First-principles data

Formula  Symmetry  Case  Method  Surface energy σ [J/m2]
Zr5Pb3  P6_3/mcm, hexagonal  (11-22) face  r2SCAN  1.38